Simulation summary

We ran r2SCAN+rVV10 on the etch step (*Si)2(*SiH)Si(NH2) + HCl(g) → (*Si)2SiCl(NH2) + *SiH2 (HCl breaking the Si-Si dimer bond) on H-Si(100) surface (2×1, 1 H on each dimer atom) (periodic slab with a lateral area of 1.18 nm²) (remark: not checked against measurements) and found that its reaction energy (from the separated reactants to the product) is -1.03 eV.

When the reaction Ni(acac)2(g) + 2 SiH2Cl2(g) → NiSi(s) + 2 Hacac(g) + SiCl2(g) + 2 HCl(g) (Hacac: acetylacetone (enol), acac: acetylacetonate) is calculated with RPBE//rev-vdW-DF2 (remark: this method missed its lab check, putting depositions too far uphill), the electronic reaction energy is 1.21 eV, the reaction free energy with each gas at 1 bar (200 °C) is -0.28 eV, the reaction free energy with each gas at 1 bar (300 °C) is -0.58 eV and the reaction free energy with each gas at 1 bar (400 °C) is -0.88 eV.